DFT results

the reaction Ni(CH2CHCH2)Cp(g) + 1.089 AlH(CH3)2(g) → NiAl(s) + 0.08929 AlCp(g) + 1.946 CpH(g) + 11/4 H2(g) was studied in RPBE//rev-vdW-DF2 (remark: this method missed its lab check, putting depositions too far uphill), where its reaction energy without zero-point or thermal corrections equals -0.58 eV, its reaction free energy at 200 °C with each gas at 1 bar equals -2.14 eV, its reaction free energy at 300 °C with each gas at 1 bar equals -2.39 eV and its reaction free energy at 400 °C with each gas at 1 bar equals -2.64 eV.

the reaction WBr5(g) + 3/2 Si3H8(g) → WSi2(s) + 5/2 SiBr2(g) + 6 H2(g) was studied in RPBE//rev-vdW-DF2 (remark: this method missed its lab check, putting depositions too far uphill), where its reaction energy without zero-point or thermal corrections equals -0.80 eV, its reaction free energy at 200 °C with each gas at 1 bar equals -4.38 eV, its reaction free energy at 300 °C with each gas at 1 bar equals -5.05 eV and its reaction free energy at 400 °C with each gas at 1 bar equals -5.72 eV.

Within rev-vdW-DF2, the reaction 8 AlH3(N(CH3)3)(g) + TaI5(g) → Al3Ta(s) + 5 AlH2I(g) + 8 N(CH3)3(g) + 7 H2(g) (remark: this method missed its lab check, putting depositions too far uphill) is found to have a reaction energy without zero-point or thermal corrections of 1.98 eV, a reaction free energy at 200 °C with each gas at 1 bar of -5.77 eV, a reaction free energy at 300 °C with each gas at 1 bar of -7.23 eV and a reaction free energy at 400 °C with each gas at 1 bar of -8.69 eV.

Within r2SCAN+rVV10//rev-vdW-DF2, the reaction 3 Mo(CO)6(g) + 2 SiH2I2(g) → Mo3Si(s) + SiI4(g) + 18 CO(g) + 2 H2(g) (remark: this method missed its lab check, putting depositions too far uphill) is found to have a reaction energy without zero-point or thermal corrections of 14.29 eV, a reaction free energy at 200 °C with each gas at 1 bar of 2.68 eV, a reaction free energy at 300 °C with each gas at 1 bar of 0.48 eV and a reaction free energy at 400 °C with each gas at 1 bar of -1.69 eV.

the reaction Ir(acac)(CO)2(g) + 6 HCOOH(g) → Ir(s) + 13 CO(g) + 13/2 H2(g) + 3 H2O(g) (acac: acetylacetonate) was studied in RPBE//rev-vdW-DF2 (remark: this method missed its lab check, putting depositions too far uphill), where its reaction energy without zero-point or thermal corrections equals 12.15 eV, its reaction free energy at 200 °C with each gas at 1 bar equals -0.43 eV, its reaction free energy at 300 °C with each gas at 1 bar equals -2.61 eV and its reaction free energy at 400 °C with each gas at 1 bar equals -4.80 eV.

the reaction TiCpCl3(g) + 2 SiH3CH3(g) → TiSi2(s) + 7/5 CpH(g) + 14/5 H2(g) + 3 HCl(g) was studied in RPBE//rev-vdW-DF2 (remark: this method missed its lab check, putting depositions too far uphill), where its reaction energy without zero-point or thermal corrections equals 4.79 eV, its reaction free energy at 200 °C with each gas at 1 bar equals 2.14 eV, its reaction free energy at 300 °C with each gas at 1 bar equals 1.67 eV and its reaction free energy at 400 °C with each gas at 1 bar equals 1.20 eV.

Within rev-vdW-DF2, Mo(CH2CHCH2)4(g) + 8 O3(g) → Mo(s) + 12 CO2(g) + 10 H2(g) (remark: this method missed its lab check, putting depositions too far uphill) is found to have a reaction energy without zero-point or thermal corrections of -58.34 eV, a reaction free energy at 200 °C with each gas at 1 bar of -67.73 eV, a reaction free energy at 300 °C with each gas at 1 bar of -69.38 eV and a reaction free energy at 400 °C with each gas at 1 bar of -71.05 eV.

the reaction 5 PtSi(s) + Pt(PF3)4(g) → 2 Pt2Si(s) + 2 PtP2(s) + 3 SiF4(g) was studied in rev-vdW-DF2 (remark: this method missed its lab check, putting depositions too far uphill), where its reaction energy without zero-point or thermal corrections equals -10.28 eV, its reaction free energy at 200 °C with each gas at 1 bar equals -11.28 eV, its reaction free energy at 300 °C with each gas at 1 bar equals -11.47 eV and its reaction free energy at 400 °C with each gas at 1 bar equals -11.65 eV.

the reaction 10/3 IrAl(s) + Ir(Me-amd)(CO)2(g) → 2/3 Al2O3(s) + 2 AlN(s) + 13/3 Ir(s) + 15/4 C(s) + 9/4 CH4(g) (Me-amd: N,N'-dimethylacetamidinate) was studied in RPBE//rev-vdW-DF2 (remark: this method missed its lab check, putting depositions too far uphill), where its reaction energy without zero-point or thermal corrections equals -6.48 eV, its reaction free energy at 200 °C with each gas at 1 bar equals -6.45 eV, its reaction free energy at 300 °C with each gas at 1 bar equals -6.41 eV and its reaction free energy at 400 °C with each gas at 1 bar equals -6.37 eV.

the reaction Ti(C6H6)2(g) + 3 Al(CH3)3(g) + 9/2 H2(g) → Al3Ti(s) + 2 C6H6(g) + 9 CH4(g) was studied in rev-vdW-DF2 (remark: this method missed its lab check, putting depositions too far uphill), where its reaction energy without zero-point or thermal corrections equals -7.52 eV, its reaction free energy at 200 °C with each gas at 1 bar equals -7.35 eV, its reaction free energy at 300 °C with each gas at 1 bar equals -7.47 eV and its reaction free energy at 400 °C with each gas at 1 bar equals -7.57 eV.

the reaction Ru(MeCp)2(g) + 31/2 O2(g) → Ru(s) + 12 CO2(g) + 7 H2O(g) was studied in r2SCAN+rVV10//rev-vdW-DF2 (remark: this method missed its lab check, putting depositions too far uphill), where its reaction energy without zero-point or thermal corrections equals -63.55 eV, its reaction free energy at 200 °C with each gas at 1 bar equals -64.54 eV, its reaction free energy at 300 °C with each gas at 1 bar equals -64.84 eV and its reaction free energy at 400 °C with each gas at 1 bar equals -65.14 eV.

the reaction MoI4(g) + 3 SiH4(g) → MoSi2(s) + SiI4(g) + 6 H2(g) was studied in RPBE//rev-vdW-DF2 (remark: this method missed its lab check, putting depositions too far uphill), where its reaction energy without zero-point or thermal corrections equals -2.59 eV, its reaction free energy at 200 °C with each gas at 1 bar equals -3.95 eV, its reaction free energy at 300 °C with each gas at 1 bar equals -4.20 eV and its reaction free energy at 400 °C with each gas at 1 bar equals -4.47 eV.

Within optB88-vdW//rev-vdW-DF2, the reaction 7 CoSi(s) + Co(Me-amd)2(g) → 4 Co2Si(s) + Si3N4(s) + 7/2 C(s) + 9/2 CH4(g) (Me-amd: N,N'-dimethylacetamidinate) (remark: this method missed its lab check, putting depositions too far uphill) is found to have a reaction energy without zero-point or thermal corrections of -10.14 eV, a reaction free energy at 200 °C with each gas at 1 bar of -11.86 eV, a reaction free energy at 300 °C with each gas at 1 bar of -12.14 eV and a reaction free energy at 400 °C with each gas at 1 bar of -12.42 eV.

the reaction 2 Ru(acac)3(g) + 15 H2(g) + 3 SiH4(g) → Ru2Si3(s) + 15 C2H4(g) + 12 H2O(g) (acac: acetylacetonate) was studied in RPBE//rev-vdW-DF2 (remark: this method missed its lab check, putting depositions too far uphill), where its reaction energy without zero-point or thermal corrections equals -6.54 eV, its reaction free energy at 200 °C with each gas at 1 bar equals -11.55 eV, its reaction free energy at 300 °C with each gas at 1 bar equals -13.06 eV and its reaction free energy at 400 °C with each gas at 1 bar equals -14.50 eV.

Within RPBE//rev-vdW-DF2, the reaction 6 AlH3(N(CH3)3)(g) + Ru(CO)4(g) → RuAl6(s) + 6 N(CH3)3(g) + 4 CO(g) + 9 H2(g) (remark: this method missed its lab check, putting depositions too far uphill) is found to have a reaction energy without zero-point or thermal corrections of -1.43 eV, a reaction free energy at 200 °C with each gas at 1 bar of -8.95 eV, a reaction free energy at 300 °C with each gas at 1 bar of -10.39 eV and a reaction free energy at 400 °C with each gas at 1 bar of -11.85 eV.

the reaction Rh(C2H4)2Cp(g) + 15/2 H2(g) → Rh(s) + 2 C2H4(g) + 5 CH4(g) was studied in r2SCAN+rVV10//rev-vdW-DF2 (remark: this method missed its lab check, putting depositions too far uphill), where its reaction energy without zero-point or thermal corrections equals -6.28 eV, its reaction free energy at 200 °C with each gas at 1 bar equals -4.86 eV, its reaction free energy at 300 °C with each gas at 1 bar equals -4.78 eV and its reaction free energy at 400 °C with each gas at 1 bar equals -4.68 eV.